Computed values

| formula | case | functional | remark | core-level C 1s binding-energy shift (relative to C bonded to 3 H and C in gaseous BuPO3H2) [eV] | initial-state part of the C 1s shift (relative to C bonded to 3 H and C in gaseous BuPO3H2) [eV] | final-state (screening) part of the C 1s shift (relative to C bonded to 3 H and C in gaseous BuPO3H2) [eV] |
|---|---|---|---|---|---|---|
| a-SiO2 with CH3 bonded to surface Si at 4.1 groups/nm² | C atom (in a molecule with no bond to the surface; bonded to 3 H and C) of intact adsorbed BuPO3H2, surface coverage 0.69 nm⁻² | r2SCAN ΔSCF on r2SCAN+rVV10 geometries | not checked against measurements; one small patch, and a learned potential made the glass | -1.02 | -0.36 | -0.66 |